Simulation summary

At the PBEsol level, a neutral Ge-on-Si antisite in CaIr2SiGe (P4/nmm) (30-atom cell, from the pure elements) shows a defect formation energy of 0.77 eV.